We ran r2SCAN+rVV10 on BF3 on bare C-type (bixbyite) In2O3(111) (coverage 0.56 per nm², intact) (remark: not checked against measurements) and found that its adsorption energy (negative if bound) is -2.08 eV.